Calculated properties

When the reaction in which HF2⁻, accompanied by NH4⁺, splits the Si–N bond of the silicon nitride model fragment Si(NHSiH3)(NH2)2-NHSiH3 in an aqueous medium (3 further explicit waters, etchant at 1 mol/L, its parts already together, associative path) is calculated with LC-ωPBE-D3(BJ)/SMD//B3LYP-D4 (remark: this method missed its lab check), the Gibbs energy of the third intermediate relative to the separated reactants (adduct, 25 °C) is -48.7 kJ/mol, the Gibbs energy of the fourth intermediate relative to the separated reactants (adduct, 25 °C) is -17.4 kJ/mol, the Gibbs energy of the fifth transition state relative to the separated reactants (H transfer, 25 °C) is -10.8 kJ/mol, the Gibbs energy of the fifth intermediate relative to the separated reactants (adduct, 25 °C) is -9.2 kJ/mol, the Gibbs energy of the sixth transition state relative to the separated reactants (Si-N breaks, 25 °C) is 2.2 kJ/mol and the Gibbs energy of the product complex relative to the separated reactants (25 °C) is -47.8 kJ/mol.